First-principles data

According to r2SCAN+rVV10, an isolated slab of 6 cation layers cut parallel to the (100) plane of β-Ga2O3 (space group C2/m) (indexed on a 12.2 × 3.0 × 5.8 Å cell, 2×1 cell, bare, doped with 2 Mg for Ga and 1 O vacancy per 35 Å² cell, dopants in the middle layers) (remark: not checked against measurements) has a mean Mg ECoN of 4.25, a mean Mg bond distance of 1.977 angstrom, an average Bader charge on the magnesium atoms of 1.67 e, a minimum Mg–Mg separation of 2.92 angstrom, a minimum distance r_min from Mg to the O vacancy site of 2.07 angstrom and an average change in the vectors between bonded atoms far from any dopant of 0.01 angstrom.